{"compound": "Ni2InGe", "space_group": "P21/m, monoclinic", "method": "r2SCAN", "E_form [eV/atom]": -0.20}
{"compound": "BaMg6Si2", "space_group": "P4/mmm, tetragonal", "method": "r2SCAN", "E_form [eV/atom]": -0.20}
{"compound": "Sr23Ca8MoO32", "space_group": "P4/mmm, tetragonal", "method": "r2SCAN", "E_form [eV/atom]": -2.91}
{"compound": "Mg2CdTe3", "space_group": "Cc", "method": "HSE06", "E_form [eV/atom]": -0.89}
{"compound": "Mo3Te4", "space_group": "R-3, rhombohedral", "method": "r2SCAN", "E_form [eV/atom]": -0.30}
{"compound": "Ba7MnTa16O48", "space_group": "P-31m, trigonal", "method": "r2SCANh", "E_form [eV/atom]": -3.21}
{"compound": "MnHf3S8", "space_group": "R-3m, rhombohedral", "method": "r2SCAN+rVV10", "E_form [eV/atom]": -1.50}
{"compound": "alpha-tin tungstate", "method": "r2SCAN", "E_form [eV/atom]": -2.03, "measured": "SnWO4 (phase not stated): formation enthalpy = -1163 kJ/mol (298 K)"}
{"compound": "CaCuSn3", "space_group": "I4mm, tetragonal", "method": "r2SCAN", "E_form [eV/atom]": -0.23}
{"compound": "Pb6O(BO3)3Br", "space_group": "Pbcm, orthorhombic", "method": "r2SCAN+rVV10", "E_form [eV/atom]": -1.83}
{"compound": "RbPd3O6", "space_group": "C2/m, monoclinic", "method": "r2SCAN", "E_form [eV/atom]": -0.73}
{"compound": "Sr6Cd5", "space_group": "I4/mmm, tetragonal", "method": "r2SCAN", "E_form [eV/atom]": -0.31}
{"compound": "BiScSe3", "space_group": "P21/m", "method": "r2SCANh", "E_form [eV/atom]": -1.20}
{"compound": "HfTi7O16", "space_group": "Immm, orthorhombic", "method": "r2SCANh", "E_form [eV/atom]": -3.40}
{"compound": "Zr4N", "space_group": "Cmce, orthorhombic", "method": "r2SCAN", "E_form [eV/atom]": -0.83}
{"compound": "niobium trisulfide-HP", "method": "r2SCAN+rVV10", "E_form [eV/atom]": -0.97}
{"compound": "RbNpO3", "space_group": "Pm-3m, cubic", "method": "r2SCAN+rVV10", "E_form [eV/atom]": -2.98}
{"compound": "Ti4GeSb2", "space_group": "I4/mcm, tetragonal", "method": "r2SCAN", "E_form [eV/atom]": -0.61}
{"compound": "La2MgMoO6", "space_group": "P-1, triclinic", "method": "r2SCAN", "E_form [eV/atom]": -3.13}
{"compound": "Ba4SiAs4", "space_group": "P-43n, cubic", "method": "r2SCAN+rVV10", "E_form [eV/atom]": -1.24}
{"compound": "barium tantalum oxynitride (BaTaO2N)", "space_group": "P4/mmm, tetragonal", "method": "r2SCAN+rVV10", "E_form [eV/atom]": -2.66}
{"compound": "Li2MnF4", "space_group": "C2/c, monoclinic", "method": "r2SCAN+U", "E_form [eV/atom]": -3.05}
{"compound": "Ni3PtSi4", "space_group": "Pm", "method": "r2SCAN", "E_form [eV/atom]": -0.52}
{"compound": "Ni5ZnGa2", "space_group": "Cmmm", "method": "r2SCAN", "E_form [eV/atom]": -0.32}
{"compound": "ZnGaON", "space_group": "Pca21", "method": "r2SCAN", "E_form [eV/atom]": -1.14}
{"compound": "AgTaWO6", "space_group": "Ima2", "method": "r2SCAN+U", "E_form [eV/atom]": -2.23}
{"compound": "gallium phosphate (GaPO4)", "space_group": "I-4, tetragonal", "system": "ISPIN = 1", "method": "r2SCAN", "E_form [eV/atom]": -2.31, "measured": "GaPO4 (trigonal, P3121): formation enthalpy = -1413 kJ/mol"}
{"compound": "UIrAl", "space_group": "P-62m", "method": "r2SCAN", "E_form [eV/atom]": -0.81}
{"compound": "LaRu2Ge2", "space_group": "I4/mmm", "method": "r2SCAN", "E_form [eV/atom]": -0.74}
{"compound": "manganese(II) chloride (MnCl2)", "space_group": "P-3m1, trigonal", "method": "r2SCAN", "E_form [eV/atom]": -1.62, "measured": "MnCl2 (CdI2 type): formation enthalpy = -481 kJ/mol, or -1.66 eV/atom"}
{"compound": "Al2SnS4", "space_group": "Cccm", "method": "r2SCAN+rVV10", "E_form [eV/atom]": -1.02}
{"compound": "BiScO3", "space_group": "C2/c", "method": "r2SCAN", "E_form [eV/atom]": -2.55}